{"formula": "rhombohedral Cr1 Ir2 Pd1(11-20)", "sg": "#166", "case": "d_slab = 5.4 Å", "xc": "HSE06", "electron work function [eV]": 5.13}
{"formula": "Ge1 Mo1 Pt2 Si2", "case": "(010) surface slab, thickness ≈ 9 Å, indices referred to the ordered cell", "xc": "r2SCAN", "electron work function [eV]": 4.18}
{"formula": "tetragonal Hf1 In3 Sc2(101)", "sg": "#123", "case": "d_slab = 9.2 Å", "xc": "rev-vdW-DF2", "electron work function [eV]": 3.79}
{"formula": "tetragonal Ga1 Rh3(100)", "sg": "#139", "case": "d_slab = 7.7 Å", "xc": "rMS-RPBEl", "electron work function [eV]": 4.68}